First-principles data

At the DFT (r2SCAN) level, Ag<sub>B</sub> in cubic BP shows a Bader charge of the Ag atom in charge state +1 of 0.04 e, a Bader charge of the Ag atom in charge state 0 of -0.03 e and a Bader charge of the Ag atom in charge state -1 of -0.06 e.